Calculated properties

## tetragonal NbSiAs (P4/nmm, #129), (100) slab, 5.2 Å thick film
PBE results
remark: doubtful: it includes the strain energy of another functional's geometry
surface energy: 2.0 J/m²

## trigonal Al3NPAs (P3m1, #156), (11-20) slab, 3.7 Å thick film
WC results
remark: doubtful: it includes the strain energy of another functional's geometry
surface energy: 0.4 J/m²

## CsCl-type ruthenium aluminide, (110) slab, 8.4 Å thick film
PBE results
remark: doubtful: it includes the strain energy of another functional's geometry
surface energy: 2.2 J/m²

## TaNbAsP (Imm2), (010) surface, 5.1 Å film
PBEsol results
surface energy: 2.8 J/m²